Calculated properties

Formula & Space group & System & Method & Density of states N(E) averaged over approximately E_F ± 0.4 eV [states/eV per atom] \\
\hline
Al2IrTa & No. 123 & lead substituting for aluminum (Pb_Al), 1/16 substitution & r²SCAN-L & 0.298 \\